DFT results

the reaction (CH3)3CNH* → (CH3)3CN* + H* on Si-terminated hexagonal MoSi2(10-11)
functional: harmonic transition-state theory on rev-vdW-DF2
remark: this method missed its lab check on barriers
log10 of the rate constant of the forward reaction in s⁻¹ at 200 °C: 4.2
log10 of the rate constant of the forward reaction in s⁻¹ at 300 °C: 5.8
log10 of the rate constant of the forward reaction in s⁻¹ at 400 °C: 7.0
log10 of the reverse reaction rate per site in s⁻¹ at unit coverages and 300 °C: 4.6

SiHF2* → SiF2* + H* on Rh(111)
functional: harmonic transition-state theory on r²SCAN+rVV10//rev-vdW-DF2
remark: the same calculation in rev-vdW-DF2 missed its lab check on barriers; the saddle is mainly another motion than the bond's breaking; the slab's lower magnetic state isn't used
log10 of the rate constant of the forward reaction in s⁻¹ at 200 °C: 11.9
log10 of the rate constant of the forward reaction in s⁻¹ at 300 °C: 12.0
log10 of the rate constant of the forward reaction in s⁻¹ at 400 °C: 12.0
log10 of the reverse reaction rate per site in s⁻¹ at unit coverages and 300 °C: 2.0

surface reaction TiH* → Ti* + H* on the N/Ti-terminated TiN(100) surface
functional: harmonic transition-state theory on optB88-vdW//rev-vdW-DF2
remark: the same calculation in rev-vdW-DF2 missed its lab check on barriers
log10 of the rate constant of the forward reaction in s⁻¹ at 200 °C: 1.4
log10 of the rate constant of the forward reaction in s⁻¹ at 300 °C: 3.4
log10 of the rate constant of the forward reaction in s⁻¹ at 400 °C: 4.7
log10 of the reverse reaction rate per site in s⁻¹ at unit coverages and 300 °C: 10.9

the reaction Ru(PhEt)(chd)* → Ru(PhEt)* + chd* on Ru(10-15), PhEt: ethylbenzene, chd: 1,3-cyclohexadiene
functional: harmonic transition-state theory on rev-vdW-DF2
remark: this method missed its lab check on barriers; a bond is so stretched that an adsorbate may be little more than its pieces
log10 of the rate constant of the forward reaction in s⁻¹ at 200 °C: 7.8
log10 of the rate constant of the forward reaction in s⁻¹ at 300 °C: 8.8
log10 of the rate constant of the forward reaction in s⁻¹ at 400 °C: 9.5

surface decomposition of CO2* to CO* + O* on the Si termination of TaSi2(10-12)
functional: harmonic transition-state theory on optB88-vdW//rev-vdW-DF2
remark: the same calculation in rev-vdW-DF2 missed its lab check on barriers; the surface itself rearranges
log10 of the rate constant of the forward reaction in s⁻¹ at 200 °C: 9.9
log10 of the rate constant of the forward reaction in s⁻¹ at 300 °C: 10.7
log10 of the rate constant of the forward reaction in s⁻¹ at 400 °C: 11.3
log10 of the reverse reaction rate per site in s⁻¹ at unit coverages and 300 °C: -4.5

SiHN(CH3)2* → SiN(CH3)2* + H* on Mo(111)
functional: harmonic transition-state theory on rev-vdW-DF2
remark: this method missed its lab check on barriers
log10 of the rate constant of the forward reaction in s⁻¹ at 200 °C: 11.7
log10 of the rate constant of the forward reaction in s⁻¹ at 300 °C: 12.0
log10 of the rate constant of the forward reaction in s⁻¹ at 400 °C: 12.2
log10 of the reverse reaction rate per site in s⁻¹ at unit coverages and 300 °C: 9.0

the reaction Al(N(CH3)2)2(Cp)* → Al(N(CH3)2)2* + (Cp)* on Al-terminated RuAl(100)
functional: harmonic transition-state theory on rev-vdW-DF2
remark: this method missed its lab check on barriers
log10 of the rate constant of the forward reaction in s⁻¹ at 200 °C: 9.7
log10 of the rate constant of the forward reaction in s⁻¹ at 300 °C: 10.5
log10 of the rate constant of the forward reaction in s⁻¹ at 400 °C: 11.1
log10 of the reverse reaction rate per site in s⁻¹ at unit coverages and 300 °C: 9.9
log10 of the reactive uptake coefficient per gas-surface collision at T = 300 °C: 0.0

the reaction IrH* + H* → Ir* + H2* on Si-terminated IrSi(011) (axes b < a < c)
functional: harmonic transition-state theory on rev-vdW-DF2
remark: this method missed its lab check on barriers; a stray imaginary mode, so a lower structure may lie near; a lower minimum lies just before the saddle; no saddle was found on the path
200 °C forward rate constant per site at unit coverages, log10(k/s⁻¹): 6.3
300 °C forward rate constant per site at unit coverages, log10(k/s⁻¹): 8.1
400 °C forward rate constant per site at unit coverages, log10(k/s⁻¹): 9.4

breakdown of P2 already adsorbed on mixed nickel/silicon-terminated NiSi(111) into 2 adsorbed phosphorus atoms
functional: harmonic transition-state theory on optB88-vdW//rev-vdW-DF2
remark: the same calculation in rev-vdW-DF2 missed its lab check on barriers
log10 of the rate constant of the forward reaction in s⁻¹ at 200 °C: 8.1
log10 of the rate constant of the forward reaction in s⁻¹ at 300 °C: 8.9
log10 of the rate constant of the forward reaction in s⁻¹ at 400 °C: 9.4
log10 of the reverse reaction rate per site in s⁻¹ at unit coverages and 300 °C: 3.4

reaction SiF2I* → SiFI* + F* on Si-terminated ZrSi2(021) (axes c < a < b)
functional: harmonic transition-state theory on r²SCAN+rVV10//rev-vdW-DF2
remark: the same calculation in rev-vdW-DF2 missed its lab check on barriers
log10 of the rate constant of the forward reaction in s⁻¹ at 200 °C: 1.0
log10 of the rate constant of the forward reaction in s⁻¹ at 300 °C: 3.0
log10 of the rate constant of the forward reaction in s⁻¹ at 400 °C: 4.4
log10 of the reverse reaction rate per site in s⁻¹ at unit coverages and 300 °C: 1.2

N(CH3)2(ads) → CH3NCH2(ads) + H(ads) on Al-terminated γ-TiAl(110)
functional: harmonic transition-state theory on RPBE//rev-vdW-DF2
log10 of the rate constant of the forward reaction in s⁻¹ at 200 °C: -0.4
log10 of the rate constant of the forward reaction in s⁻¹ at 300 °C: 1.9
log10 of the rate constant of the forward reaction in s⁻¹ at 400 °C: 3.6
log10 of the reverse reaction rate per site in s⁻¹ at unit coverages and 300 °C: 5.6

the reaction SiH3Cl* → SiH2Cl* + H* on Cu(111)
functional: harmonic transition-state theory on rev-vdW-DF2
remark: this method missed its lab check on barriers
log10 of the rate constant of the forward reaction in s⁻¹ at 200 °C: 13.0
log10 of the rate constant of the forward reaction in s⁻¹ at 300 °C: 13.1
log10 of the rate constant of the forward reaction in s⁻¹ at 400 °C: 13.1
log10 of the reverse reaction rate per site in s⁻¹ at unit coverages and 300 °C: 9.2
log10 of the reactive uptake coefficient per gas-surface collision at T = 300 °C: -0.2

surface reaction SiICH3* → CH3* + SiI* on the Si termination of TiSi(210) indexed with b < c < a
functional: harmonic transition-state theory on RPBE//rev-vdW-DF2
log10 of the rate constant of the forward reaction in s⁻¹ at 200 °C: -1.1
log10 of the rate constant of the forward reaction in s⁻¹ at 300 °C: 1.4
log10 of the rate constant of the forward reaction in s⁻¹ at 400 °C: 3.1
log10 of the reverse reaction rate per site in s⁻¹ at unit coverages and 300 °C: 9.7

the reaction SiH4* → SiH3* + H* on Si-terminated PtSi(011) (axes b < a < c)
functional: harmonic transition-state theory on optB88-vdW//rev-vdW-DF2
remark: the same calculation in rev-vdW-DF2 missed its lab check on barriers
log10 of the rate constant of the forward reaction in s⁻¹ at 200 °C: 6.7
log10 of the rate constant of the forward reaction in s⁻¹ at 300 °C: 7.6
log10 of the rate constant of the forward reaction in s⁻¹ at 400 °C: 8.1
log10 of the reverse reaction rate per site in s⁻¹ at unit coverages and 300 °C: -2.1
log10 of the reactive uptake coefficient per gas-surface collision at T = 300 °C: -3.9

the reaction cyclo[CH(Si)CHCHCHCH]* → (Cp)* + Si* on Si-terminated C49-TiSi2(021) (axes a < c < b)
functional: harmonic transition-state theory on rev-vdW-DF2
remark: this method missed its lab check on barriers
log10 of the rate constant of the forward reaction in s⁻¹ at 200 °C: 5.6
log10 of the rate constant of the forward reaction in s⁻¹ at 300 °C: 6.8
log10 of the rate constant of the forward reaction in s⁻¹ at 400 °C: 7.6
log10 of the reverse reaction rate per site in s⁻¹ at unit coverages and 300 °C: 8.1

surface reaction Al(CH3CH(CH2)CH3)(CH2CHCH2)(ads) → Al(CH2CHCH2)(ads) + CH3CH(CH2)CH3(ads) on RhAl(110), Al/Rh-terminated
functional: harmonic transition-state theory on r²SCAN+rVV10//rev-vdW-DF2
remark: the same calculation in rev-vdW-DF2 missed its lab check on barriers
log10 of the rate constant of the forward reaction in s⁻¹ at 200 °C: 4.4
log10 of the rate constant of the forward reaction in s⁻¹ at 300 °C: 5.9
log10 of the rate constant of the forward reaction in s⁻¹ at 400 °C: 6.9
log10 of the reverse reaction rate per site in s⁻¹ at unit coverages and 300 °C: 9.2